DFT results

| formula | space group | system | theory | remark | smallest-magnitude principal value of the ⁴⁷Ti hyperfine tensor [MHz] | principal titanium-47 hyperfine parameter of intermediate magnitude [MHz] | principal value of A(⁴⁷Ti) with the largest magnitude [MHz] | core-polarization contribution to the ⁴⁷Ti isotropic hyperfine coupling [MHz] |
|---|---|---|---|---|---|---|---|---|
| rutile TiO2 | P42/mnm | Os on Ti's site, charge +3, spin 1/2, about D2h symmetry, nucleus: Ti with 6 O at 1.85 to 2.07 Å, 3.07 Å from the atom with the most spin, mean of 2 alike | HSE06 | hardly checked against measurements for such a metal | -10.1 | -11.3 | -15.6 | 0.30 |
| HfZrO4 | Pc | Sr on Hf's site next to Ti on Hf's site, polar orthorhombic phase, Hf and Zr in alternate (001) planes, charge -1, spin 1/2, about C1 symmetry, nucleus: Ti with 6 O at 1.77 to 2.22 Å, part of the defect, 3.87 Å from the atom with the most spin | HSE06 | transition-metal guests' couplings missed their lab check; this charge is never the stable one | 0.06 | 0.07 | -0.09 | -0.01 |
| monoclinic HfO₂ | P2₁/c | Sr incorporated on the Hf sublattice adjacent to Ti incorporated on the Hf sublattice (Sr_Hf–Ti_Hf), charge -1, spin 1/2, about C1 symmetry, nucleus: Ti with 6 O at 1.84 to 2.17 Å, part of the defect, 2.85 Å from the atom with the most spin | HSE06 | transition-metal guests' couplings missed their lab check; this charge is never the stable one | 1.89 | 2.28 | 2.45 | -0.94 |